Simulation summary

Compound & System & Method & Remark & Result \\
\hline
otherwise H-covered Si(001)-2×1 & reaction SiH3Cl(g) → SiH3* + Cl* (dissociative adsorption) at neighbouring atoms of two dimers in one row (bare Si and bare Si), 2.36 nm² cell & r2SCAN+rVV10 & this method missed its lab check on barriers & activation energy from the adsorbed state 0.23 eV; transition-state energy relative to the separated reactants -0.08 eV; reverse barrier 2.46 eV; overall kinetic barrier (largest cumulative energy climb between any state and a later one) 0.23 eV \\
bare W(110) & reaction EtI → C2H4* + I* + H* (in which further bonds part too; EtI = iodoethane), 1.13 nm² cell & optB88-vdW//r2SCAN+rVV10 & r2SCAN+rVV10 missed its lab check on barriers; a structure isn't fully relaxed & activation barrier from the adsorbed state 0.23 eV; transition-state energy relative to the separated reactants -1.07 eV \\